Simulation summary

Formula  Space group  System  Theory  Remark  Result
bare Al(111)  -  ordered monolayer of the carboxylic acid C13H23F3O2 (R-COOH → RCOO* + ½ H2, R = 12,12,12-trifluorododecyl), 3.63 molecules per nm², 1 per cell  BEEF-vdW on rev-vdW-DF2 geometries  not checked against measurements  Φ_bare 4.28 eV
C diffusion along the coincidence interface of Cu(111) with C-terminated 3C-SiC(-1-1-1)  -  matched at 13:9 surface cells, rotated by 13.9°, SiC strained by -1.4% and -1.4%  RPBE  the same calculation in r2SCAN missed its lab check; an idealized interface  total activation energy for diffusion along [-101] 1.39 eV; total activation energy for diffusion along [1-21] 1.39 eV; change in diffusion activation energy from bulk to boundary (direction of lowest activation energy) 0.33 eV; segregation-corrected activation energy difference, Qgb + E_seg − Q_bulk (easiest direction) -0.29 eV
6-atom Re cluster on the Mo(110) surface  -  unreacted with the surface  RPBE  the same calculation in r2SCAN+rVV10 missed its lab check  heaped or upright minus flat-lying energy difference 0.74 eV
clean germanium (001) surface with a 2×1 reconstruction  -  reaction SnCl2(g) → SnCl2* (addition to dangling bonds; the Sn atom bridges the two sites) at neighbouring atoms of two dimers in one row (bare Ge and bare Ge), 2.56 nm² cell  rev-vdW-DF2//r2SCAN+rVV10  not checked against measurements; other bonds change too  energy of the product relative to the separated reactants -1.75 eV
α-quartz silicon dioxide  -  Ge–N defect pair (GeSi–NO), in its lowest form at each charge  DD-r2SCAN  not checked against measurements  relaxation volume of the defect with charge 0 5.5 Å^3
bare Ni(111) surface  -  reaction SiMe3(NMe2) → SiMe3* + NMe2* (dissociative adsorption), 0.83 nm² cell  rev-vdW-DF2//r2SCAN+rVV10  not checked against measurements; other bonds change too  energy of the product relative to the separated reactants -0.90 eV
Si nitride Si-N bond cleavage by OH⁻ (SiF3-N(SiH3)2 cluster, aqueous phase)  -  2 further explicit waters, etchant at 1 mol/L, associative path  ωB97M-V/C-PCM//B3LYP-D4  this method missed its lab check; ωB97M-V's Si-N barriers are far below those from measured etch rates  ΔG‡(25 °C, largest rise from reactants or any earlier minimum) 80.9 kJ/mol; log10(k_Eyring/s⁻¹) per bond at 25 °C with 1 mol/L etchant -1.4
zincblende gallium(III) arsenide  -  Ga–Ga defect pair (GaAs–GaAs), charge -1, spin 1/2, about C1 symmetry, nucleus: As with 4 Ga at 2.45 to 2.47 Å, 3.99 Å from the atom with the most spin  PBEsol on HSE06 geometries  sensitive to the k-mesh; rough, as it's sensitive to the k-mesh; the isotropic part lacks core polarization; in a test radical the isotropic part was over 25% off the all-electron value  isotropic part of the ⁷⁵As hyperfine interaction 21.6 MHz; ⁷⁵As anisotropic HFCC (A∥ − A_iso)/2 17.0 MHz
reactant complex of the gas-phase reaction MoCp2 + Si(NH2)(OSiH3)3 → MoH(NHSi(OSiH3)3)Cp2  -  triplet; second reactant: a molecular model of an amino group on oxide; surface modeled: silicon oxynitride  ωB97X-D3(BJ)  -  distance between the H and N atoms whose bond is broken in the reaction 1.01 Å; Mayer bond order of the H–N bond broken in the reaction 0.90; r_Mo–H (bond formed during the reaction) 2.91 Å; Mo-H MBO (bond formed on reaction) 0.05; r_Mo–N (bond formed during the reaction) 3.88 Å; Mo-N MBO (bond formed on reaction) 0.00
gaseous WO2(OtBu)2  -  name: bis(tert-butoxo)dioxotungsten  B2GP-PLYP-D3(BJ)//ωB97X-D3(BJ)  not checked against measurements; spin-contaminated  vertical ionization energy 10.54 eV
slab model of the orthorhombic Pca21 Hf0.5Zr0.5O2 (011) surface (free-standing, 8 cation layers)  -  polar axis c, Hf and Zr in alternate planes, with 1 × (OH⁻ added on the positive face and H⁺ added on the negative face) per 37 Å² cell  HSE06 on r2SCAN+rVV10 geometries  not checked against measurements; the bare film is only metastable; sensitive to the arrangement of H  ΔIP vs. bare film (bulk VBM reference, mean of both surfaces) 0.57 eV
ZrC  Fm-3m  Bi migration by the vacancy mechanism, on Zr's site, paired with a vacancy of Zr  r2SCAN  -  q_Bader(Bi) at the transition state 0.56 e; μ(Bi) at the transition state 0 Bohr magnetons; relaxation volume at the saddle point 14.9 Å^3; nearest bismuth-carbon distance at the transition state 2.43 Å
bare monoclinic-phase HfO2 (-111) substrate  -  F atom (in F4Ta; bonded to Ta; one of 2 alike) of reacted TaF5 (split into F4Ta (on Hf and O) and F (on Hf)), coverage 0.76 per nm²  r2SCAN+rVV10  other products may be lower  interatomic distance between bonded F and Ta atoms 1.89 Å; height above the topmost non-hydrogen atom of the adsorbate-free surface 1.6 Å
an adlayer of atomic O on Ir(100)  -  1.19 nm² cell  rev-vdW-DF2  -  adlayer formation energy per adsorbate at 14.3/nm², with gas-phase O2 as the reference state -1.55 eV; adlayer formation energy per adsorbate at 15.9/nm², with gas-phase O2 as the reference state -1.25 eV
alpha-gallium(III) nitride  -  Nb at the Ga position (NbGa), charge +1, spin 1/2, about C1 symmetry, nucleus: Ga with 4 N at 1.94 to 1.97 Å, 3.29 Å from the atom with the most spin  r2SCAN on HSE06 geometries  the isotropic part lacks core polarization; in a test radical the isotropic part was over 25% off the all-electron value  Fermi contact term for ⁶⁹Ga 98.2 MHz; axial hyperfine coupling constant b of ⁶⁹Ga (with A∥ = a + 2b) 4.48 MHz
amorphous ternary oxide containing gallium and zinc in a mole ratio of 5 to 1  -  O atom (bonded to 1 Ga and 3 Zn; 2.92 Å from the defect) at an O vacancy holding one H (charge -1; as H on metal; the missing O was bonded to 2 Ga and 2 Zn; nearest metals Zn at 1.6 Å, Ga at 1.8 Å, Ga at 2.1 Å, Zn at 2.2 Å and Ga at 3.2 Å)  r2SCAN  not checked against measurements; a learned potential made the glass; metals trap two of the electrons; without the cell's charged background, about 0.2 eV higher per unit of positive charge; with the core hole its sign may differ  initial-state O 1s core-level binding energy shift relative to the O average in the defect-free film -0.36 eV; O 1s binding energy shift without final-state effects, relative to the same atom in the absence of the defect 0.09 eV
amorphous ternary oxide containing indium and zinc in a mole ratio of 1 to 3  -  Zn atom (neighbours O at 1.93, 1.97, 2.06 and 2.09 Å; nearest metal Zn at 3.01 Å; 2.94 Å from the defect) at an O vacancy (charge +2; the missing O was bonded to 4 Zn; nearest metals Zn at 1.5 Å, Zn at 1.9 Å, Zn at 2.8 Å, Zn at 2.9 Å and Zn at 3.0 Å)  r2SCAN  not checked against measurements; a learned potential made the glass; includes a lasting rearrangement of the glass; without the cell's charged background, about 0.2 eV higher per unit of positive charge; with the core hole its sign may differ  initial-state Zn 1s core-level binding energy shift relative to the Zn average in the defect-free film 0.16 eV; Zn 1s binding energy shift without final-state effects, relative to the same atom in the absence of the defect 0.47 eV
bixbyite yttrium(III) oxide  -  Si–vacancy defect pair (SiY–VO), charge +3, C1 symmetry, local vibrational mode: the 2nd highest of 4  HSE06 at r2SCAN's lattice  its lab check passed, but had no case like this  ν_harm 811 cm⁻¹
4H-carborundum  -  pair made of Be at the Si position and vanadium at the Si position, 4H polytype, charge 0, spin 1/2, on the hexagonal site of Si and the quasi-cubic site of Si, about C1 symmetry, nucleus: Si with 4 C at 1.86 to 1.90 Å, 1.86 Å from the atom with the most spin, the highest in isotropic coupling's size of 3 such  r2SCAN on HSE06 geometries  the isotropic part lacks core polarization  Fermi-contact hyperfine coupling a for silicon-29 25.5 MHz; ²⁹Si anisotropic hyperfine parameter b (with A∥ = a + 2b) -1.26 MHz
titania (TiO2)  I41/amd  anatase structure, in tension along [001], other stresses relaxed  r2SCAN  -  ΔV/V0 at 1% tensile strain 0.4 %; ΔV/V0 at 2.5% tensile strain 1.0 %; ΔV/V0 at 5% tensile strain 1.9 %; ΔV/V0 at 7.5% tensile strain 2.7 %; ΔV/V0 at 10% tensile strain 3.5 %; ΔV/V0 at 12.5% tensile strain 4.3 %
H_i defect in amorphous In-Sn oxide, cation ratio In:Sn = 9:1  -  charge -1, with H bonded to In at 1.89 Å, In at 2.08 Å, and 2.69 Å from the nearest O  r2SCAN  a learned potential made the glass; this method's wavenumbers just missed their lab check  highest harmonic vibrational frequency of H 1313 cm⁻¹; H Bader charge -0.47 e
reaction [Hf(OH)4(H2O)2] + C8H6O4 ⇌ [Hf(C8H4O4)(OH)2(H2O)3] + H2O in aqueous solution  -  ligand, in any protonation state: phthalate  r2SCAN-D4/SMD//B3LYP-D4 with 12 explicit outer waters  not checked against measurements, and ωB97M-V/SMD's mean absolute error on binding constants is 2.5 log units  common logarithm of the reaction equilibrium constant at 25 °C 5.5
HCOO/Rh(100)  -  1.16 nm² cell  rev-vdW-DF2  a forced packing, past saturation  adlayer formation energy per adsorbate at 11.2 nm⁻², from H2O(g), CH4(g) and H2(g) 2.25 eV; adlayer formation energy per adsorbate at 12.0 nm⁻², from H2O(g), CH4(g) and H2(g) 2.53 eV
InGaZnO4 (amorphous, quench rate = 3 K/ps)  -  Zn atom (bonded to 4 O; 2.91 Å from the defect) (the lower in coupling of 2 such) at an O vacancy with one H 3.6 Å away (charge -1; as H on metal; the missing O was bonded to 2 In and 1 Zn; the metals nearest to the vacant site are Zn at 1.4 Å, Ga at 1.5 Å, In at 2.4 Å, Zn at 2.9 Å and Zn at 3.5 Å)  r2SCAN  such values missed their lab check; a learned potential made the glass; metals trap two of the electrons, and in HSE06 such forms are almost never as stable as charge +1  ⁶⁷Zn NQCC (C_Q) 27.4 MHz; quadrupole asymmetry parameter η 0.84